Simulation summary

interstitial O near the interface of monoclinic ZrO2(001) on amorphous SiO2, 3.6 Å into the monoclinic ZrO2 from interface 1, bonded to 1 O + 3 Zr at charge +2, bonded to 3 Zr at charge -2 / DFT-HSE06 (remark: one site in one model; a metastable level; the defect moves or rebonds away from this site; its depth differs with its charge; this method missed its lab check; includes rebonding) / vertical charge-transition level from +1 to 0, measured from the m-ZrO2 valence-band maximum: 2.66 eV / Franck-Condon relaxation energy in charge state 0 after the vertical transition from +1: 1.61 eV / mass-weighted displacement ΔQ between charge states +1 and 0: 13.1 amu^½ Å